Simulation summary

Calculations on a zirconium-for-tungsten substitution in scheelite-type barium tungstate (1 out of 8) with r2SCANh yield a computed largest gap near E_F of 4.333 eV, a computed gap between the highest occupied and lowest unoccupied levels of 0.000 eV, a total spin magnetic moment of the cell of 2 μB and a max. atomic spin moment m_s of 0.457 μB.
Calculations on Pd4AuSn (No. 12) with PBEsol+DMFT yield a highest long-lived on-site d-electron moment in the paramagnetic (PM) phase of 0.015 μB, a largest unscreened (instantaneous) d-shell local moment of 0.653 μB and a quasiparticle mass enhancement of 1.034.